DFT results

Compound, Symmetry, System, Method, Remark, Result
monoclinic Ca2SiF8 (0 1 0) surface, C2/m, "2 F termination above Ca2SiF4, from the bulk band edges", r2SCAN, -, E_vac − E_VBM 8.77 eV
cubic yttria, Ia-3, germanium atom occupying an yttrium lattice site paired with a germanium atom occupying an yttrium lattice site, HSE06, -, metastable ε(2-/-) − E_v 3.65 eV; metastable E_c − ε(2-/-) 2.00 eV; metastable ε(3-/2-) − E_v 5.21 eV; metastable E_c − ε(3-/2-) 0.45 eV
monoclinic strontium palladium phosphide (Sr6PdP), C2/m, -, r2SCAN+rVV10, -, exfoliation energy (E_exf) 50.3 meV/Å²; E_exf 337 meV/atom; monolayer density of states at the Fermi level 1.11 per eV per atom; monolayer work function 2.55 eV; vertical distance between the top and bottom atoms of a layer 3.88 Å
spinel Sc2CdSe4, -, hydrogen interstitial, r2SCAN+rVV10 with HSE06 band edges, further charges may be stable, ε(-/+) − E_v 1.32 eV; E_c − ε(-/+) 0.04 eV
triclinic C22H24Er2O16, P-1, -, r2SCAN+rVV10, -, nearest-neighbour H–O distance 0.98 Å; nearest-neighbour H–C distance 1.08 Å; nearest-neighbour C–O distance 1.25 Å; nearest-neighbour C–C distance 1.39 Å; nearest-neighbour Er–O distance 2.23 Å
hexagonal lanthanum iron gallium sulfide (La3FeGaS7), P6_3, "(10-10) surface plane, half a plane of Fe termination above 2 S", r2SCAN, -, perpendicular relaxation of the outermost iron atoms away from the slab's central plane -0.70 Å
orthorhombic cesium magnesium chloride (Cs2MgCl4), Pnma, "(1 0 0) surface plane, Cs termination above half a plane of Cl and Cs", r2SCAN+rVV10, -, γ_surf 0.26 J/m²
rhombohedral potassium zinc arsenide (K4ZnAs2), R-3m, zinc monovacancy, r2SCAN+rVV10 with HSE06 band edges, -, "E_ZPL (hole capture, initial charge 0) 0.79 eV; relaxation energy for hole capture in charge state 0 0.51 eV; mean phonon energy ħω for hole capture at q = 0 16 meV; Huang–Rhys factor S (lower bound, hole capture, q = 0) 31.9; crossing-point barrier for nonradiative multiphonon hole capture by the center in charge state 0 0.04 eV"